Compound & Space group & System & Theory & Calculated Kane energy parameter of the lowest vertical band-to-band transition [eV] \\
\hline
orthorhombic Rb2Ge2Se5 & Cmcm & - & r²SCAN+rVV10 & 0.00 \\
tetragonal Ca2BCF3 & P4/mbm & - & r²SCAN+rVV10 & 0.00 \\
tetragonal HgNa2O2 & I4/mmm & - & r²SCAN+rVV10 & 0.00 \\
Na2Ba2UO2S4 & P-1 & - & r²SCAN & 0.00 \\
tetragonal VK2OF5 & I4mm & - & r²SCAN & 0.00 \\
NaNbTe2 & R3m & gap: HSE06, wavelength: 1064, thickness: 500 & r²SCAN+rVV10 & 1.85 \\
monoclinic K3P4F3 & P2/m & gap: HSE06, wavelength: 589, thickness: 500 & r²SCAN & 1.98 \\
zircon-type NbBO4 & - & - & r²SCAN & 0.06 \\